Simulation summary

B on Mg's site next to B on Mg's site in MgO (space group Fm-3m) (charge -1, spin 1/2, about C2v symmetry, nucleus: O with 1 B at 1.50 Å and 5 Mg at 2.10 to 2.24 Å, 1.5 Å from the atom with the most spin, mean of 2 alike) was studied in r2SCAN on HSE06 geometries (remark: in a test radical the isotropic part was over 25% off the all-electron value), where its a_iso(¹⁷O) equals -7.82 MHz and its electron–nuclear dipolar coupling constant T for ¹⁷O (A∥ = A_iso + 2T) equals -5.85 MHz.
Within DD-PBE0 on HSE06 geometries, the Ge_Si–Zr_Si center in low quartz (silicon(IV) oxide) (charge -1, spin 1/2, about C1 symmetry, nucleus: O with 1 Si at 1.61 Å, 1 Ge at 1.95 Å and 1 Zr at 2.57 Å, 1.95 Å from the atom with the most spin) (remark: a lower, rearranged state exists) is found to have an a_iso(¹⁷O) of -139 MHz, an electron–nuclear dipolar coupling constant T for ¹⁷O (A∥ = A_iso + 2T) of -24.3 MHz, an e²qQ/h for ¹⁷O of 3.96 MHz and a local spin population from Voronoi analysis of 0.153 electrons.
Bi_Zr in baddeleyite (zirconium(IV) oxide) (charge 0, spin 1/2, about C1 symmetry, nucleus: O with 3 Zr at 2.16 to 2.27 Å and 1 Bi at 2.28 Å, 2.28 Å from the atom with the most spin) was studied in r2SCAN on HSE06 geometries (remark: this charge is never the stable one; in a test radical the isotropic part was over 25% off the all-electron value), where its a_iso(¹⁷O) equals -28.4 MHz and its electron–nuclear dipolar coupling constant T for ¹⁷O (A∥ = A_iso + 2T) equals -15.3 MHz.
Within hybrid DFT (HSE06), the La_Hf–Si_Hf center in orthorhombic hafnium(IV) oxide (space group #29) (charge 0, spin 1/2, about C1 symmetry, nucleus: O with 1 Si at 1.70 Å, 1 Hf at 2.23 Å and 1 La at 2.59 Å, 2.09 Å from the atom with the most spin) (remark: a lower, rearranged state exists; the electron may be partly the host's own) is found to have an a_iso(¹⁷O) of -83.1 MHz, an electron–nuclear dipolar coupling constant T for ¹⁷O (A∥ = A_iso + 2T) of -50.9 MHz, an e²qQ/h for ¹⁷O of 6.29 MHz, a η_EFG of 0.04, a local spin population from Voronoi analysis of 0.302 electrons and an atomic s spin population ρs (PAW sphere) of 0.012 electrons.
Within hybrid DFT (HSE06), Os_Zn in wurtzite zinc monoxide (space group #186) (charge +3, spin 1/2, about Cs symmetry, nucleus: O with 1 Os at 1.79 Å and 2 Zn at 2.16 Å, 1.79 Å from the atom with the most spin) is found to have an a_iso(¹⁷O) of -11.5 MHz, an electron–nuclear dipolar coupling constant T for ¹⁷O (A∥ = A_iso + 2T) of -24.8 MHz, an e²qQ/h for ¹⁷O of 4.27 MHz, a η_EFG of 0.73, a local spin population from Voronoi analysis of 0.138 electrons and an atomic s spin population ρs (PAW sphere) of 0.002 electrons.
The Al_Ga–Fe_Ga center in beta-gallium sesquioxide (space group #12) (charge 0, spin 5/2, on the Ga site with 6 O at a mean 2.00 Å and the Ga site with 6 O at a mean 2.00 Å, about C1 symmetry, nucleus: O with 2 Ga at 1.87 to 2.01 Å, 1 Al at 2.00 Å and 1 Fe at 2.13 Å, 2.13 Å from the atom with the most spin) was studied in PBEsol on HSE06 geometries, where its a_iso(¹⁷O) equals -9.59 MHz, its electron–nuclear dipolar coupling constant T for ¹⁷O (A∥ = A_iso + 2T) equals -2.70 MHz, its e²qQ/h for ¹⁷O equals -2.67 MHz and its local spin population from Voronoi analysis equals 0.088 electrons.
Within r2SCAN on HSE06 geometries, the Hf_Al–V_Al center in theta-aluminum(III) oxide (charge +1, spin 3/2, on the Al site with 4 O at a mean 1.77 Å and the Al site with 4 O at a mean 1.77 Å, about Cs symmetry, nucleus: O with 3 Al at 1.76 to 1.89 Å, 2.46 Å from the atom with the most spin, mean of 2 alike) (remark: the ground state is unsure; in a test radical the isotropic part was over 25% off the all-electron value) is found to have an a_iso(¹⁷O) of -11.0 MHz and an electron–nuclear dipolar coupling constant T for ¹⁷O (A∥ = A_iso + 2T) of -7.18 MHz.
Within hybrid DFT (HSE06), Hf on In's site next to a vacancy of In in bixbyite In2O3 (space group Ia-3) (charge -1, spin 1/2, on the In site with 6 O at a mean 2.18 Å and the In site with 6 O at a mean 2.19 Å, about C1 symmetry, nucleus: O with 4 In at 2.16 to 2.22 Å, 2.66 Å from the atom with the most spin) (remark: this charge is never the stable one) is found to have an a_iso(¹⁷O) of -6.47 MHz, an electron–nuclear dipolar coupling constant T for ¹⁷O (A∥ = A_iso + 2T) of -10.2 MHz, a local spin population from Voronoi analysis of 0.055 electrons, an atomic s spin population ρs (PAW sphere) of 0.001 electrons and a net p-electron spin within the atom's projector augmented-wave sphere of 0.051 electrons.
Ni on Y's site in cubic Y2O3 (space group Ia-3) (charge 0, spin 1/2, on the Y site with 6 O at a mean 2.28 Å, about Ci symmetry, nucleus: O with 3 Y at 2.20 to 2.25 Å and 1 Ni at 2.33 Å, 2.33 Å from the atom with the most spin, mean of 2 alike) was studied in r2SCAN on HSE06 geometries (remark: in a test radical the isotropic part was over 25% off the all-electron value), where its a_iso(¹⁷O) equals -41.0 MHz and its electron–nuclear dipolar coupling constant T for ¹⁷O (A∥ = A_iso + 2T) equals -13.9 MHz.
Within r2SCAN on HSE06 geometries, W on Hf's site in HfZrO4 (space group Pc) (polar orthorhombic phase, Hf and Zr in alternate (001) planes, charge -1, spin 3/2, about C1 symmetry, nucleus: O with 2 Zr at 2.11 to 2.24 Å, 1 W at 2.21 Å and 1 Hf at 2.24 Å, 2.21 Å from the atom with the most spin) (remark: in a test radical the isotropic part was over 25% off the all-electron value) is found to have an a_iso(¹⁷O) of -6.27 MHz and an electron–nuclear dipolar coupling constant T for ¹⁷O (A∥ = A_iso + 2T) of 1.31 MHz.
Within DD-PBE0 on HSE06 geometries, Ge on La's site next to Ge on La's site in hexagonal La2O3 (space group P-3m1) (charge +1, spin 1/2, about C1 symmetry, nucleus: O with 1 Ge at 1.79 Å and 2 La at 2.44 to 2.45 Å, 2.74 Å from the atom with the most spin) (remark: this charge is never the stable one) is found to have an a_iso(¹⁷O) of -42.8 MHz, an electron–nuclear dipolar coupling constant T for ¹⁷O (A∥ = A_iso + 2T) of -6.75 MHz, an e²qQ/h for ¹⁷O of -4.41 MHz and a local spin population from Voronoi analysis of 0.055 electrons.
Within r2SCAN on HSE06 geometries, the Hf_Ge–N_O center in α-quartz germanium(IV) oxide (charge +1, spin 1, about C1 symmetry, nucleus: O with 1 Ge at 1.74 Å and 1 Hf at 1.92 Å, 2.76 Å from the atom with the most spin) (remark: in a test radical the isotropic part was over 25% off the all-electron value) is found to have an a_iso(¹⁷O) of -7.47 MHz and an electron–nuclear dipolar coupling constant T for ¹⁷O (A∥ = A_iso + 2T) of -3.89 MHz.
The Al_Si–F_O center in zircon-type ZrSiO4 (charge -1, spin 1/2, about Cs symmetry, nucleus: O with 1 Si at 1.62 Å and 2 Zr at 2.15 to 2.34 Å, 2.34 Å from the atom with the most spin) was studied in hybrid DFT (HSE06), where its a_iso(¹⁷O) equals 1.48 MHz, its electron–nuclear dipolar coupling constant T for ¹⁷O (A∥ = A_iso + 2T) equals -0.63 MHz, its e²qQ/h for ¹⁷O equals -3.13 MHz, its η_EFG equals 0.70, its local spin population from Voronoi analysis equals 0.009 electrons and its net p-electron spin within the atom's projector augmented-wave sphere equals -0.001 electrons.
Al on Sn's site next to Zn on Sn's site in rutile SnO2 (space group P42/mnm) (charge -2, spin 1/2, about Cs symmetry, nucleus: O with 1 Al at 2.01 Å and 1 Sn at 2.15 Å, with the most spin) was studied in DD-PBE0 on HSE06 geometries, where its a_iso(¹⁷O) equals -51.3 MHz, its electron–nuclear dipolar coupling constant T for ¹⁷O (A∥ = A_iso + 2T) equals -134 MHz, its e²qQ/h for ¹⁷O equals -14.3 MHz and its local spin population from Voronoi analysis equals 0.921 electrons.
Co_Ti in anatase (titanium(IV) oxide) (charge +2, spin 3/2, about C1 symmetry, nucleus: O with 1 Co at 1.78 Å and 2 Ti at 2.20 to 2.38 Å, 1.78 Å from the atom with the most spin) was studied in PBEsol on HSE06 geometries (remark: a lower, rearranged state exists; another electronic state than HSE06's), where its a_iso(¹⁷O) equals -9.14 MHz, its electron–nuclear dipolar coupling constant T for ¹⁷O (A∥ = A_iso + 2T) equals -24.4 MHz, its e²qQ/h for ¹⁷O equals -4.24 MHz and its local spin population from Voronoi analysis equals 0.670 electrons.
Within hybrid DFT (HSE06), the P_Si–Ti_Hf center in tetragonal hafnium(IV) silicate (space group #141) (charge -1, spin 1, about Cs symmetry, nucleus: O with 1 Si at 1.60 Å, 1 Hf at 2.16 Å and 1 Ti at 2.19 Å, 2.19 Å from the atom with the most spin, mean of 2 alike) is found to have an a_iso(¹⁷O) of 2.33 MHz, an electron–nuclear dipolar coupling constant T for ¹⁷O (A∥ = A_iso + 2T) of 0.47 MHz, an e²qQ/h for ¹⁷O of -2.80 MHz, a η_EFG of 0.78, a local spin population from Voronoi analysis of 0.024 electrons and an atomic s spin population ρs (PAW sphere) of -0.001 electrons.